First-principles data

Task: estimate the DFT (r2SCAN) result for SrZnOS (space group Cmc21, No. 36).
Answer: mean Bader basin volume (Sr) 18.3 Å³, mean Bader basin volume (Zn) 12.6 Å³, mean Bader basin volume (O) 16.2 Å³ and mean Bader basin volume (S) 30.9 Å³

Task: estimate the r²SCAN+rVV10 result for MnSn2Te4 (space group C2/m, No. 12).
Answer: elastic constant (C44) 17.3 GPa, elastic constant (C55) 19.5 GPa, elastic constant (C66) 9.9 GPa, elastic constant (C15) -1.8 GPa, elastic constant (C25) -1.7 GPa and elastic constant (C35) -0.2 GPa

Q: What does DFT (r2SCAN) give for FePd9In2 (space group P4/mmm, No. 123)?
A: The largest spin moment within a sphere is 3.57 μB.

Q: What does r²SCAN+rVV10 give for La8As4P3S (space group R-3m, No. 166) (remark: metallic, and in good metals electrons carry most of the heat)?
A: The bulk over shear modulus is 1.64, the longitudinal sound speed is 4.95 km/s, the transverse sound speed is 2.87 km/s, the mean sound speed is 3.19 km/s, the Debye temperature is 312 K and the minimum lattice thermal conductivity is 0.64 W/(m K).